First-principles data

HSE06 predicts that $\mathrm{W_{Hf}}$-$\mathrm{Sr_{Hf}}$ in monoclinic hafnium dioxide (charge +1, spin 1/2, about C1 symmetry, nucleus: Hf with 7 O at 2.01 to 2.49 Å, 2.03 Å from the atom with the most spin) (remark: this charge is never the stable one) has an integrated spin magnetization in the atom's Voronoi volume of -0.015 electrons, a PAW-sphere s spin population of the atom of -0.001 electrons, a p-orbital spin population in the atom's PAW sphere of -0.001 electrons and an atomic d spin population ρ$_{d}$ (PAW sphere) of -0.014 electrons.